IrCsSe2 (space group P-3m1) / optB86b-vdW / volume: 26 Å^3/atom
CIN (space group R3m), at 1 GPa / rVV10 / volume: 23 Å^3/atom